{"formula": "CuCl* on Al-terminated θ-CuAl2(001) precovered by C2H5* at 6.2 nm⁻²", "case": "1.46 nm² surface supercell", "xc": "rev-vdW-DF2", "remark": "this method missed its lab check on clean surfaces; the surface itself rearranges; the layer has a lower arrangement that the search missed", "adsorption energy (negative if bound) [eV]": -2.57}